First-principles data

Q: What does the study of adsorption in HSE06 (starting from r2SCAN+rVV10's structures) give for a (0001) slab of Sb2Te2S [No. 166]?
A: The adsorption energy of CO by HSE06 is 0.01 eV.

Task: estimate the r²SCAN result for Ba3Mo2O8 [No. 15].
Answer: shear modulus 23 GPa and Young's modulus 60 GPa

Q: What does r2SCAN+rVV10 give for PbHg2I6 [No. 12]?
A: The shear modulus is 5 GPa and the Young's modulus is 13 GPa.

Task: estimate the HSE06 with spin-orbit coupling where it matters, at 300 K result for Cd2Ge2AsP3 [No. 5].
Answer: density-of-states mass of the holes in HSE06 0.32 mₑ

Q: What does r²SCAN give for Dy2ThSi4 [Immm]?
A: The volume is 21 Å³ per atom.

Task: estimate the r2SCAN+rVV10 result for Cs2LiRuI6 [No. 164].
Answer: bulk modulus 14 GPa

Q: What does r²SCAN give for CuBe2GaTe4 [No. 82]?
A: The net moment is 0.0 μB per atom.

Q: What does r²SCAN give for LiCuO [No. 139]?
A: The density is 4.26 g/cm³ and the cohesive energy is 4.07 eV/atom.